MgGaAs (C2); MACE-MPA-0 (machine-learned potential) (remark: doubtful); average volume per atom 23 A^3/atom
TiCoGe (Pnma), germanium-site silicon, sublattice concentration 1/8; PET-MAD-S 1.6 (machine-learned potential); substitutional energy -0.6 eV
Ba$_{2}$Sr$_{4}$Bi$_{3}$O$_{2}$ (I4/mmm), (101) face, 14.9 Å thick film; hybrid DFT (HSE06); work function Φ 3.0 eV
BaGaAlTe$_{4}$, (100)-oriented film, thickness t ≈ 8 Å (ordered-cell indices), S substitution at the outermost Te sites; DFT (PBEsol); IP 5.5 eV
ordered TiCl$_{1.5}$Br$_{1.5}$ (P$\bar{6}$2m), neutral interstitial chlorine, supercell size: 24 atoms; HSE06+D3(BJ) (remark: doubtful); calculated max. energy gap near E$_{F}$ 0.691 eV
Ta3NbP4 (Imm2), (100) surface, 6.6 Å film; PET-OMat-S (machine-learned potential); surface energy γ 2.3 J m⁻²
LaCeCoNiN (Imma); DFT (PBEsol); calculated band gap 0.0 eV
ZrS (P4/nmm), (100) face, 8.9 Å thick film; hybrid DFT (HSE06) (remark: doubtful: it includes the strain energy of another functional's geometry); surface energy γ 1.3 J m⁻²
BeCdHgTe$_{3}$ (Cm), (010) face, 10.9 Å thick film; DFT (PBEsol); IP 5.1 eV
Sr3CaPt2Pd (R3m); DFT-LDA; density of states N(E) averaged over approximately E$_{F}$ ± 0.4 eV 0.337 states/eV per atom
Fe$_{5}$CoPt$_{4}$ (Pmmm); EAM (force field); Hill-averaged shear modulus G$_{H}$ 48.73 GPa; polycrystalline Young's modulus (Hill) 134.8 GPa; Hill-averaged Poisson ratio 0.384; polycrystalline longitudinal elastic wave velocity v$_{l}$ 4.169 km/s; aggregate shear-wave velocity V$_{S}$ 1.811 km/s; Θ$_{D}$ (elastic) 262.4 K
rock-salt NpP, neptunium-site tantalum, sublattice concentration 1/16; DFT (PBEsol); lattice parameter a 5.477 Å; mean dopant-site bond length (CN = 6) 2.627 Å; ΔV$_{atom}$/V$_{atom}$ -2.383 %
IrCo$_{7}$ (R$\bar{3}$m), (11$\bar{2}$0) face, 3.8 Å thick film; DFT (r2SCAN) (remark: doubtful: the cell isn't fully relaxed); magnetic moment per atom 1.8 μB/atom
sodium tin bromide (NaSnBr3) (Cmc21, No. 36), freestanding sheet, 1 ML; HISS; CBM effective mass 0.38 m0
Cs$_{2}$ThCl$_{6}$ (Fm$\bar{3}$m), (111) face, 18.5 Å thick film; HSEsol; IP 8.0 eV
Sr$_{3}$Pd$_{2}$As$_{3}$ (P2$_{1}$/m), neutral missing strontium atom (9-fold site), 32-atom simulation cell, with respect to the elemental phases; DFT (PBEsol); formation enthalpy 3.5 eV
Zr2TiS2Se4 (P3m1), neutral F interstitial, 36-atom cell; r2SCAN+D3(BJ)-ATM; calculated max. energy gap near E$_{F}$ 0.393 eV; calculated HOMO-LUMO gap 0.000 eV
NbRu$_{2}$Fe (P4/mmm), neutral missing ruthenium atom, 32-atom simulation cell, with respect to the elemental phases; BEEF-vdW (remark: doubtful: it includes the strain energy of another functional's geometry); formation enthalpy 1.8 eV
ordered LiMg$_{0.5}$Zn$_{0.5}$N (R3m), (11$\bar{2}$0) face, 3.5 Å thick film; SCAN+rVV10; conduction band minimum below the vacuum level 2.3 eV
2H-NbS$_{2}$; HISS (remark: doubtful: the cells may differ in a second way, such as a distortion that only some of them made, so their differences needn't come from the stated change); density of states N(E) averaged over approximately E$_{F}$ ± 0.4 eV 0.604 states/eV per atom
InGa$_{3}$Al$_{2}$Sb$_{6}$ (P2); EV93; density of states N(E) averaged over approximately E$_{F}$ ± 0.4 eV 0.375 states/eV per atom
SrMg$_{2}$H$_{6}$ (P$\bar{3}$1m), (11$\bar{2}$0) face, 10.2 Å thick film; TASK (remark: doubtful: the cells may differ in a second way, such as a distortion that only some of them made, so their differences needn't come from the stated change); IP 5.8 eV
half-Heusler ScRhTe, rhodium-site ruthenium, sublattice concentration 1/8; DFT (PBEsol); calculated max. energy gap near E$_{F}$ 0.532 eV; calculated HOMO-LUMO gap 0.000 eV
Li2ScRhO4 (P2/m), Co substituting for Li (site 2 of 2), 1 in 8; LDA+U (remark: doubtful: the moment doesn't fit the electron count, so bands are partly filled on this k-mesh); total magnetization of the cell 2.226 μB; highest spin moment of any atom 2.317 μB
Ti$_{13}$Si$_{3}$ (Pmm2), silicon-site gallium (site 3 of 3), sublattice concentration 1/6; r2SCAN+SOC; density of states N(E) averaged over approximately E$_{F}$ ± 0.4 eV 0.951 states/eV per atom
HfAsP (P4/nmm), (100) face, 3.6 Å thick film; hybrid DFT (HSE06); IP 5.4 eV
BaSr2TeS2 (Cc); DFT (PBEsol); static dielectric constant 16
AgCu$_{3}$In (P$\bar{1}$); DFT (r2SCAN); density of states N(E) averaged over approximately E$_{F}$ ± 0.4 eV 0.290 states/eV per atom
Sn$_{7}$Ge$_{3}$Si$_{4}$ (P1), neutral missing silicon atom (site 1 of 4), supercell size: 42 atoms; AM05 (remark: doubtful: a label or description may not fit the structure that was computed); density of states N(E) averaged over approximately E$_{F}$ ± 0.4 eV 0.217 states/eV per atom
Ti$_{5}$P$_{3}$ (P6$_{3}$/mcm), neutral hydrogen interstitial, 32-atom simulation cell, P-rich chemical potentials; DFT (r2SCAN); formation enthalpy -0.4 eV
PbCd$_{2}$ZnSe$_{4}$ (Cm); PET-MAD-S 1.6 (machine-learned potential); formation energy -0.7 eV per atom
CuCdAlTe$_{3}$ (Cm), (010) face, 8.7 Å thick film; hybrid DFT (HSE06); calculated minimum direct band gap 2.150 eV